Task: estimate the DFT (PBEsol) result for ScNbC2 (R-3m).
Answer: cell volume per atom 11.5 Å³ per atom